First-principles data

| crystal | space group | system | method | remark | result |
|---|---|---|---|---|---|
| Mg5Cd2In5 | C2/m | slab: large | DFT (r2SCAN) | −2.19 eV on another face | ΔE_Cl* (r2SCAN) -1.84 eV |
| MnCoAl5 | P4/mmm | (112) surface | DFT (r2SCAN) | - | ΔE_Cl* (r2SCAN) -1.645 eV |
| ZrAl2Si | I-4m2 | (112) surface | DFT (r2SCAN) | - | ΔE_Cl* (r2SCAN) -2.065 eV |
| TiNbGa | P63/mmc | (11-20) surface | DFT (r2SCAN) | - | ΔE_Cl* (r2SCAN) -2.858 eV |
| Ti2CuN | Cmcm | (150) surface | DFT (r2SCAN) | - | ΔE_Cl* (r2SCAN) -2.629 eV |
| Ti3NbAl2 | P-3m1 | (10-12) surface | DFT (r2SCAN) | - | ΔE_Cl* (r2SCAN) -3.02 eV; ΔE_ads(OH) at the r²SCAN level -2.56 eV; r2SCAN adsorption energy of Cl relative to that of OH -0.459 eV |
| Ti2Cu | I4/mmm | (001) surface | DFT (r2SCAN) | - | ΔE_Cl* (r2SCAN) -2.967 eV |
| Mg3ScO4 | Pm-3m | (100) surface | DFT (r2SCAN) | - | ΔE_Cl* (r2SCAN) -2.99 eV |